First-principles data

| crystal | case | functional | remark | result |
|---|---|---|---|---|
| vacuum-separated HfO2 (001) slab containing 6 cation planes and constructed from the non-centrosymmetric orthorhombic structure (space group Pca2_1) | polar axis: c, cell: 1x2 (52 Å²), adsorbates: OH⁻ (positive face) and H⁺ (negative face), pairs per cell: 3 | LDA on r2SCAN+rVV10 geometries | not checked against measurements; includes the effect of the field from its faces' net charge | excess energy per surface area (mean of both faces, relative to the crystal and free H2O at 0 K) 0.853 J/m²; energy relative to the bulk monoclinic (P21/c) phase and free H2O at 0 K 281.1 meV per cation |
| vacuum-separated Hf0.5Zr0.5O2 (111) slab containing 5 cation planes and constructed from the non-centrosymmetric orthorhombic structure (space group Pca2_1) | polar c axis, alternating Hf/Zr planes, 1 × (O → 2 Cl) per 45 Å² surface cell on each side | one-shot HSE06 on r2SCAN+rVV10 orbitals and geometries | not checked against measurements; includes the effect of the field from its faces' net charge; it may have no barrier to the lower form; only metastable | excess energy per surface area (mean of both faces, relative to the crystal and free HCl and H2O at 0 K) 0.727 J/m²; energy relative to the bulk monoclinic (P21/c) phase and free HCl and H2O at 0 K 272.1 meV per cation; energy change from the bare film (per O replaced by 2 Cl, taking up HCl and giving off H2O, negative if favorable) -1.610 eV |
| vacuum-separated ZrO2 (011) slab containing 10 cation planes and constructed from the non-centrosymmetric orthorhombic structure (space group Pca2_1) | polar axis [001], no adsorbates, faces labeled by the initial (as-cut) polarization direction | LDA on r2SCAN+rVV10 geometries | not checked against measurements; the film left that phase as it relaxed, and what it became depends on the search | excess energy per surface area (mean of both faces, relative to the crystal) 1.490 J/m²; energy relative to the bulk monoclinic (P21/c) phase 392.0 meV per cation; vacuum level at the polarization's positive face minus that at its negative face 0.00 eV |